## the reaction cyclo[CH2CH2CH2CH2CH2CH2CH2CH2]* → cyclo[CH2CH2CH2CH2CH2CH2CH2CH]* + H* on θ-CuAl2(101)
non-spin-polarized r2SCAN+rVV10//rev-vdW-DF2 results
remark: the same calculation in rev-vdW-DF2 missed its lab check; these minima needn't be the lowest
activation barrier of the forward step, referenced to the local minimum just before the saddle point: 1.410 eV
reverse E_a from the product-side minimum next to the TS: 0.930 eV

## amorphous Si3N4 with 4.3 NH2 and 4.3 NH per nm², band of the N-H stretch of NH bonded to Hf and Si (one mode per cell) at the reacting site after the step N-H* + HfCl4 → N-HfCl3* + HCl, 1.2 nm² cell
DFT (PBEsol) results
remark: such values missed their lab check in r2SCAN+rVV10; one small patch, and a learned potential made the glass; the product may have lower forms
harmonic frequency: 3456 cm^-1

## OH-covered a-SiO2 with 4.1 OH sites per nm², reaction O-H* + O-SiMe(OMe)2* → (O)2SiMe(OMe)* + MeOH (later ligand exchange; following O-H* + SiMe(OMe)3 → O-SiMe(OMe)2* + MeOH; the grafted Si is bonded to one O of the surface), 1.45 nm² supercell
transition-state theory on RPBE//r2SCAN+rVV10 results
remark: r2SCAN+rVV10 missed its lab check on barriers; one patch of a glass that a learned potential made
decadic logarithm of the unimolecular rate constant in s⁻¹ for barrier crossing at 100 °C: -6.9
decadic logarithm of the unimolecular rate constant in s⁻¹ for barrier crossing at 200 °C: -3.0
decadic logarithm of the unimolecular rate constant in s⁻¹ for barrier crossing at 300 °C: -0.5
decadic logarithm of the unimolecular rate constant in s⁻¹ for barrier crossing at 400 °C: 1.2

## SiH2Cl2* → SiH2Cl* + Cl* on NbSi2(10-12), Si-terminated, 7.8 CH3O nm⁻² precoverage, surface cell area 1.53 nm²
harmonic transition-state theory on optB88-vdW//rev-vdW-DF2 results
remark: the same calculation in rev-vdW-DF2 missed its lab check on clean surfaces' barriers; the surface itself rearranges; the layer rearranges into a higher form than its reference, and a lower one may exist; only an estimate, as no saddle converged; further bonds break past the saddle
log10 of the reverse rate constant in s⁻¹ at 300 °C, per site at unit coverages: 2.5
log10 of the reactive sticking probability at 300 °C, assuming no blocking by the layer: -16.6

## zinc-blende InP [F-43m], He migration by the interstitial mechanism, path: the lowest for long-range travel, charge 0
HSE06 hybrid DFT results
remark: a rival form or path lies close; the same calculation in r2SCAN missed its lab check
volume of migration, defined as +∂E_m/∂p: 2.4 Å³
dE_m/dε for in-plane biaxial strain, (001) plane (ε > 0 in tension): -10 meV/%
lowest (signed) strain coefficient of the migration energy among orientations, under uniaxial tension along [110]: -19 meV/%
max. dE_m/dε over orientations (uniaxial stress ∥ [110], tensile ε > 0): 9 meV/%

## disilicon dinitride oxide [Cmc21, no. 36], antimony-for-silicon substitution (Sb_Si), total magnetic moment 0 μB for q = -1 and 1 μB for q = -2
HISS results
remark: one charge is never the lowest (negative U); the same atoms are lower as another defect; such barriers missed their lab check, and real ones can be far lower
height of the crossing point above the initial-state minimum in the configuration coordinate diagram, electron capture at q = -1: 0.16 eV
Marcus barrier for electron capture in charge state -1: 0.10 eV

## ligand redistribution InH(CH3)2(g) + SiH4(g) → InH2(CH3)(g) + SiH3CH3(g)
CCSD(T)//ωB97X-D3(BJ) results
remark: not checked against measurements; its basis overbinds saddles with such heavy atoms, so the barrier is probably too low
Δ‡H at 298 K (singlet PES, referenced to separated reactants): 121.0 kJ/mol

## amorphous 3:2:1 indium-gallium-zinc oxide, O atom (neighbours Ga at 1.88 Å (which has 5 O), In at 2.08 Å (5 O), In at 2.10 Å (6 O)), quenched, defect-free, sample ID 8
r2SCAN meta-GGA results
remark: not checked against measurements; a learned potential made the glass
initial-state O 1s core-level shift (CLS) from the mean O binding energy in the defect-free film: -0.44 eV

## amorphous In-Ga oxide (In:Ga = 1:2), O atom (bonded to 2 In and 1 Ga; 3.75 Å from the defect) at an O vacancy (charge +2; the missing O was bonded to 2 In and 2 Ga; nearest metals In at 2.0 Å, Ga at 2.3 Å, Ga at 2.4 Å, In at 2.5 Å and In at 3.5 Å)
LAK on r2SCAN geometries results
remark: such values missed their lab check; a learned potential made the glass
nuclear quadrupole coupling constant C_Q of ¹⁷O: 4.05 MHz

## elementary step HN(CH3)2* → N(CH3)2* + H* at the Co/Si-terminated (110) surface of CoSi2
rev-vdW-DF2 results
N-H separation at the saddle point for the dissociating bond: 1.54 angstrom
modulus of the imaginary harmonic frequency of the transition structure on a rigid slab: 1036 cm^-1
total net Bader charge of the adsorbed species in the TS geometry: -0.74 e
zero-point vibrational energy correction to the forward reaction barrier: -0.24 eV

## wurtzite GaN [P63mc], Fe on Ga's site next to Mg on Ga's site, charge -1, spin 5/2, about Cs symmetry, nucleus: N with 3 Ga at 1.94 Å and 1 Fe at 1.98 Å, 1.98 Å from the atom with the most spin, mean of 2 alike
HSE06 hybrid DFT results
¹⁴N A-tensor eigenvalue of smallest magnitude: 3.80 MHz
intermediate-magnitude principal value of the ¹⁴N hyperfine tensor: 3.98 MHz
largest-magnitude principal value of the ¹⁴N hyperfine tensor: 6.88 MHz
core spin-polarisation contribution to the ¹⁴N Fermi contact term: -1.43 MHz

## bare NiO(100), etch step SF6(g) → 2 F (each on 1 Ni) + SF4 (on 1 Ni), where the SF4 is held only through its F, with no bond from its S to the surface (SF6 breaking its S-F bond), 1.38 nm² cell
r2SCAN+rVV10 results
remark: no Hubbard U
ΔZPE of adsorption before reaction: 0.01 eV
reaction ZPE change, ΔZPE_rxn (product minus separated reactants): -0.15 eV